Computed values

compound  space group  case  functional  remark  result
Ag₂MgGeS₄  Pc  (110)-oriented surface  DFT (r2SCAN)  -  surface energy per unit area 0.3 J/m^2
Ti₅Nb₂O₁₄  Cmmm  -  HSEsol  the magnetic order is undecided  magnetic moment 0.0 μ_B/atom